DFT results

When the gas-phase reaction NbO(OtBu)3 → NbO(OtBu)2 + OtBu is calculated with ωB97M-V//PBE0-D3(BJ) (remark: not checked against measurements), the enthalpy of bond dissociation at 298 K is 461.0 kJ/mol, the ΔG_rxn at 298 K and 1 bar is 397 kJ/mol, the ΔG_rxn at 500 K and 1 bar is 351 kJ/mol and the ΔG_rxn at 700 K and 1 bar is 306 kJ/mol.

We ran RPA@PBEsol//r2SCAN+rVV10 on GaMe3 adsorbed on α-cristobalite SiO2(101) with 4.9 single silanols per nm² (coverage 0.61 per nm², intact) (remark: not checked against measurements) and found that its adsorption energy (negative if bound) is -0.65 eV.

When a surface O atom (bonded to Zn and Ga, and to Si of the adsorbate; 0.4 Å below the adsorbate-free surface's top heavy atom) beside reacted SiH(NMe2)3 (split into C6H18N3Si (on O) and H (on Ga)) on a-InGaZnO4 (6.9 OH/nm²) (coverage 0.86 per nm²) is calculated with HSE06 ΔSCF on r2SCAN+rVV10 geometries (remark: its lab check passed, but had no case like this; one small patch, and a learned potential made the glass; the surface is metastable, as it has a lower form; other products may be lower), the O 1s BE (vs. E_vac of the adsorbate-free surface, one-point calibration to experiment) is 535.99 eV and the EB(O 1s) − EB(substrate O 1s) is 1.45 eV.

We ran B3LYP-D4/C-PCM on the second transition state in the aqueous cleavage of the Si-O bond of Si(OH)F2-OSiH3 (a cluster model of SiO2) by HF with H3PO4 (3 further explicit waters, etchant at 1 mol/L, its parts already together, associative path; at this point: H transfer) and found that its length of the Si–O bond to the leaving group is 1.843 Å and its magnitude of the imaginary vibrational frequency is 388 cm-1.

We ran r2SCAN+rVV10 on ZrO2 in the polar orthorhombic Pca2_1 structure with Y replacing 3.12% and Sc replacing 3.12% of the cations, charge-balanced by vacancies on 1.56% of the O sites (stress-free, one quasi-random Zr30YScO63 cell) (remark: not checked against measurements) and found that its one third of the trace of the optical dielectric tensor is 4.98.

We ran r2SCAN+rVV10 on SiBr4(ads) on a-HfO2, OH site density 6.7 /nm² (coverage 0.84 per nm², intact) (remark: one small patch, and a learned potential made the glass; at best metastable, as a reacted form is lower in r2SCAN+rVV10) and found that its surface preparation energy (distortion to the adsorption geometry) is 2.13 eV, its adsorbate contribution to the deformation energy is 3.23 eV, its ΔE_int of the deformed adsorbate and slab is -6.96 eV, its nonlocal dispersion component of E_ads is -0.58 eV, its zero-point vibrational energy difference upon adsorption is 0.02 eV and its highest harmonic vibrational frequency of the adsorbate is 652 cm-1.

When PF3 adsorbed on Pt(111) is calculated with RPBE//rev-vdW-DF2 (remark: the same calculation in rev-vdW-DF2 missed its lab check on binding energies), the Gibbs adsorption energy within the harmonic approximation at 200 °C and 10 Pa is 0.21 eV, the Gibbs adsorption energy within the harmonic approximation at 300 °C and 10 Pa is 0.46 eV and the Gibbs adsorption energy within the harmonic approximation at 400 °C and 10 Pa is 0.71 eV.

When BC adsorbed on Si-terminated MnP-type RhSi(011) (axes b < a < c) is calculated with optB88-vdW//rev-vdW-DF2 (remark: the same calculation in rev-vdW-DF2 missed its lab check), the reaction energy to form it from the gases BH3, CH4 and H2 is 1.99 eV.

When vacancy-compensated Sr-doped Pca2₁ ZrO2, Sr on 3.12% of cation sites and vacancies on 1.56% of O sites ((111) film at +1% biaxial strain, one quasi-random Zr31SrO63 cell) is calculated with r2SCAN+rVV10, the mass density ρ is 5.895 g/cm^3 and the effective phonon frequency of the polar modes is 291 cm-1.

We ran transition-state theory on rev-vdW-DF2//r2SCAN+rVV10 on the reaction F* + SiMe3(NMe2) → NMe2* + SiMe3F (SiMe3(NMe2) = (dimethylamino)trimethylsilane) on amorphous Al2O3 with 7.2 F per nm² (1.11 nm² cell, gas at 10 Pa) (remark: not checked against measurements; one patch of a glass that a learned potential made; other bonds change too; the slab has a lower form) and found that its EA (Arrhenius) for volatile product desorption at 250 °C is 0.75 eV and its decadic logarithm of the rate constant for release of the gaseous product from the surface in s⁻¹ at 250 °C is 9.4.

When the reaction RuF5* + Si* → RuF4* + SiF* on Ru/Si-terminated CsCl-type RuSi(110) is calculated with harmonic transition-state theory on rev-vdW-DF2 (remark: this method missed its lab check on barriers; the barrier may be too low, as DFT didn't follow the whole path), the log10 of the forward rate constant in site⁻¹ s⁻¹ at 200 °C and unit coverages is 3.2, the log10 of the forward rate constant in site⁻¹ s⁻¹ at 300 °C and unit coverages is 4.3, the log10 of the forward rate constant in site⁻¹ s⁻¹ at 400 °C and unit coverages is 5.1 and the log10 of the reverse rate constant in s⁻¹ at 300 °C, per site at unit coverages is -7.9.

We ran ωB97M-V//ωB97X-D3(BJ) on gaseous AlHBr2 (name: dibromohydridoaluminium) and found that its Br 4p contribution to the orbital from which the electron is removed in vertical ionisation is 99 % and its RMS radius of the vertically ionized orbital is 2.3 Å.

We ran r2SCAN+rVV10//rev-vdW-DF2 on dissociation of adsorbed cyclo[CH2CH2CH2CH2CH2CH2] into cyclo[CH2CH2CH2CH2CH2CH]* and H* on Co(0001) (remark: not checked against measurements) and found that its ΔE of reaction with adsorbates at infinite separation is 0.17 eV.

We ran HSE on oxygen interstitial (O_i) in a-In-Ga-Zn-O with In:Ga:Zn = 2:1:2 (at a site where it rests at charge 0 as a peroxide ion, with O bonded to Zn at 2.10 Å, In at 2.20 Å, In at 2.21 Å, and O bonded to In at 2.28 Å, In at 2.41 Å, In at 2.51 Å) (remark: a learned potential made the glass; not checked against measurements, and a related check on crystals missed; a single hole may be bound too weakly; one site in one model) and found that its effective U parameter (correlation energy) is -1.20 eV.

When a Ga atom (bonded to 4 O at 1.80 to 1.93 Å) in non-crystalline In–Ga–Zn oxide with [In]:[Ga]:[Zn] = 2:3:1 (defect-free, quenched sample 2) is calculated with r²SCAN (remark: such values missed their lab check; a learned potential made the glass), the quadrupole interaction constant C_Q of the ⁷¹Ga nucleus is 23.3 MHz and the electric field gradient asymmetry parameter is 0.66.

When SiH3I adsorbed on Si-terminated C49-TiSi2(021) (axes a < c < b) is calculated with detailed balance with unit sticking on optB88-vdW//rev-vdW-DF2 (remark: the same calculation in rev-vdW-DF2 missed its lab check on binding energies; some starts fell apart, so it may be short-lived), the log10(k_des/s⁻¹) at 200 °C is 12.7, the log10(k_des/s⁻¹) at 300 °C is 13.3 and the log10(k_des/s⁻¹) at 400 °C is 13.6.

When an ordered monolayer of the thiol C11H22S (R-SH → RS* + H*, R = undec-10-enyl, H* on a surface anion) on clean (001) surface of monoclinic WO3 (3.69 molecules per nm², 2 per cell) is calculated with optB88-vdW on rev-vdW-DF2 geometries (remark: this kind of calculation missed its lab check; such changes were mostly too negative; protons moved, so the layer isn't quite the equation's product), the coating-induced work function change Δφ from the vacuum level shift under flat-band conditions is -1.72 eV.

When the gas-phase dissociation ZrEtCl → ZrCl + C2H5 is calculated with B2GP-PLYP-D3(BJ)//ωB97X-D3(BJ) (remark: not checked against measurements; a ground state's spin is unsure), the D_0 is 3.01 eV.

When rubidium interstitial in hydrogenated silicon nitride glass (SiN:H), 20 at.% hydrogen (charge +1, mean over cells) is calculated with PBEsol on r2SCAN geometries (remark: not checked against measurements; the glass is a bond-switching model; the guest binds to a flaw of the glass in some cells; a lower path may be missing), the migration energy barrier to a distance of 10 Å, referenced to the lowest site is 2.42 eV.

When an O atom (neighbours In at 2.06 Å (which has 5 O), In at 2.11 Å (5 O), In at 2.11 Å (6 O); 2.98 Å from the defect) at an O vacancy holding one H (charge +1; as H on metal; the missing O was bonded to 4 In; nearest metals In at 2.1 Å, In at 2.2 Å, In at 2.3 Å, In at 2.6 Å and In at 3.5 Å) in non-crystalline In–Ga–Zn oxide with [In]:[Ga]:[Zn] = 10:1:1 is calculated with r²SCAN (remark: such values missed their lab check; a learned potential made the glass), the ¹⁷O quadrupole coupling C_Q (eQV_zz/h) is 5.46 MHz and the electric field gradient asymmetry parameter is 0.66.

When an O atom (bonded to 1 In and 2 Ga; 3.26 Å from the defect) at an O vacancy (charge +2; the missing O was bonded to 1 Ga and 2 Zn; nearest metals Zn at 2.0 Å, Ga at 2.1 Å, Zn at 2.3 Å, In at 3.5 Å and Ga at 3.6 Å) in non-crystalline In–Ga–Zn oxide with [In]:[Ga]:[Zn] = 4:2:3 is calculated with r²SCAN (remark: not checked against measurements; a learned potential made the glass; without the cell's charged background, about 0.2 eV higher per unit of positive charge; with the core hole its sign may differ), the initial-state chemical shift of the O 1s binding energy from its mean in the defect-free film is 0.69 eV and the initial-state oxygen 1s core-electron binding energy minus that of the same atom without the defect is 0.00 eV.

When an O vacancy near the interface of amorphous ZrO2 on amorphous SiO2 (2.7 Å into the amorphous ZrO2 from interface 1, at a site bonded to 3 Zr, Fermi level at the VBM of amorphous ZrO2, against O2 molecules) is calculated with HSE (remark: one site in one model; includes a wider rearrangement of the stack; not converged with the cell's size; not checked against measurements), the E_f (q = +1) is 0.89 eV and the E_f (q = 0) is 5.55 eV.

We ran transition-state theory on r2SCAN+rVV10 (no better than guessing on published processes) on the initial uptake of tricarbonyl(trimethylenemethane)ruthenium after the inhibitor aniline (100 Pa; a layer with a one-molecule gap in each cell wherever it stays) on bare Ru(0001) versus methylated amorphous SiO2 (SiOCH model) with 2.8 Si-CH3 per nm² and 1.4 OH per nm² (precursor at 10 Pa) (remark: this method missed its lab check on sticking probabilities; first steps on ideal surfaces, not a film's selectivity; one patch of a glass that a learned potential made; the limits are for a further step that takes 1 s or no time; the slab may have a lower form; this approach missed its lab check on selectivity; uptake on Ru(0001) may be too high; uptake on SiOCH is rough) and found that its lower limit of log10 of the uptake-rate ratio Ru(0001)/SiOCH at 250 °C is 9.7, its lower limit of log10 of the uptake-rate ratio Ru(0001)/SiOCH at 350 °C is 8.9, its log10(uptake rate on Ru(0001) / uptake rate on SiOCH) at 250 °C, upper limit is 11.1 and its log10(uptake rate on Ru(0001) / uptake rate on SiOCH) at 350 °C, upper limit is 12.2.

When a dangling bond on oxygen bridging two hafnium atoms, with hydrogen introduced, near the interface of an amorphous HfO2 film on a single layer of WSe2 (1.1 Å into the amorphous HfO2 from interface 1) is calculated with r2SCAN+rVV10 (remark: one site in one model; this method missed its lab check), the O-H bond length, charge state 0 is 0.967 Å, the harmonic O–H stretching wavenumber in charge state 0 is 3715 cm-1, the anharmonically corrected O-H stretching frequency, q = 0 is 3526 cm-1, the harmonic O-D stretch wavenumber at charge state 0 is 2704 cm-1 and the anharmonically corrected O-D stretch wavenumber for charge state 0 is 2604 cm-1.

We ran RPBE-D3//r2SCAN+rVV10 on trimethyl(pyrrolidino)silane adsorbed on hydroxylated monoclinic ZrO2(-111), with 4.5 bridging OH per nm² (coverage 0.75 per nm², intact) (remark: not checked against measurements) and found that its adsorption energy (negative if bound) is -1.04 eV.

We ran rev-vdW-DF2 on CO* on Al-terminated γ-TiAl(110) (1.37 nm² cell) (remark: not checked against measurements) and found that its average E_ads at 10.2 adsorbates/nm², negative for exothermic adsorption is -1.16 eV, its average E_ads at 13.1 adsorbates/nm², negative for exothermic adsorption is -1.00 eV, its average E_ads at 16.1 adsorbates/nm², negative for exothermic adsorption is -0.87 eV and its average E_ads at 17.5 adsorbates/nm², negative for exothermic adsorption is -0.82 eV.

We ran r2SCAN-D4/SMD//B3LYP-D4 on the aqueous cleavage of the Si-O bond of Si(OH)3-OGa(OH)2(H2O) (a cluster model of a silicate of Ga) by water (helped by H3PO4) (3 further explicit waters, etchant at 1 mol/L, associative path) (remark: this method missed its lab check; includes the metal's uptake of water; the metal may hold too few waters; forms with a further bridge, which can be much lower, were left out) and found that its G(reactant complex) − G(separated reactants) at 25 °C is -34.5 kJ/mol, its ΔG for forming the first intermediate, an adduct, from the separate reactants at 25 °C is 31.2 kJ/mol, its Gibbs free energy change from the isolated reactants to the second transition state (involving 2 H transfers) at 25 °C is 32.1 kJ/mol, its G(INT2, adduct) − G(separated reactants) at 25 °C is 33.1 kJ/mol, its Gibbs free energy change at 25 °C from the separated reactants to the third transition state (2 H transfers) is 31.5 kJ/mol and its G_rel of the 3rd intermediate (adduct, T = 25 °C, zero at isolated reactants) is 34.2 kJ/mol.

We ran r²SCAN on InP [F-43m] (in uniaxial strain normal to (100), lateral lattice held) and found that its E_strain at tensile strain ε = 36% is 723.7 meV atom⁻¹, its E_strain at tensile strain ε = 39% is 817.4 meV atom⁻¹, its E_strain at tensile strain ε = 42% is 910.6 meV atom⁻¹ and its E_strain at tensile strain ε = 45% is 1002.5 meV atom⁻¹.

When gaseous Si(NEtMe)(OMe)2 (name: (ethylmethylamido)dimethoxosilicon) is calculated with binary-encounter-Bethe (BEB) theory on Hartree-Fock orbitals with an ωB97M-V threshold (remark: not checked against measurements), the electron-impact ionization rate constant (Maxwellian EEDF, Te = 2 eV) is 6.6e-16 m³/s, the electron-impact ionization rate constant (Maxwellian EEDF, Te = 3 eV) is 4.2e-15 m³/s, the electron-impact ionization rate constant (Maxwellian EEDF, Te = 5 eV) is 2.5e-14 m³/s and the electron-impact ionization rate constant (Maxwellian EEDF, Te = 10 eV) is 1.3e-13 m³/s.

We ran ωB97M-V//r2SCAN+rVV10 on bis(cyclopentadienyl)ruthenium adsorbed on a full inhibitor layer of acetic acid (bound by AcOH + NH2* → C2H3O2* + NH3; 4.3 per nm²), less one molecule per cell, on a-Si3N4 with 4.3 NH2/nm² and 4.3 NH/nm² (1.16 nm² cell) (remark: not checked against measurements; one patch of a glass that a learned potential made; the slab has a lower form) and found that its energy change on adsorption of the intact molecule (negative if bound) is -0.98 eV.

When the surface dissociation step H2(ad) → 2 H(ad) on molybdenum(110) with a pre-existing fluorine coverage of 10.7 atoms per nm² (1.12 nm² cell) is calculated with RPBE//rev-vdW-DF2 (remark: not checked against measurements; an adsorbed state may be short-lived; the layer has a lower arrangement that the search missed), the ΔE of reaction with adsorbates at infinite separation is -0.89 eV.

We ran RPBE on the Zn atom at the [1-100]-axis symmetric tilt grain boundary on the (11-21) plane of hcp Ru (one solute atom per 0.84 nm²) (remark: only its sign in r2SCAN was checked against measurements) and found that its Rice-Wang change in cleavage work per impurity atom (negative when embrittling), impurity at its minimum-energy site on either cleaved surface is -1.24 eV.